Crystal  Case  Theory  Remark  C_Q(¹¹⁵In) [MHz]
amorphous InGaZnO4 cooled from the melt at 3 K/ps  In atom (bonded to 4 O; 3.80 Å from the defect) at an O vacancy (charge +2; the missing O was bonded to 2 In, 1 Ga and 1 Zn; nearest metals Zn at 2.0 Å, In at 2.4 Å, Ga at 2.6 Å, In at 2.8 Å and Zn at 3.2 Å)  HSE06 on r²SCAN geometries  such values missed their lab check, which had only other elements; a learned potential made the glass  -226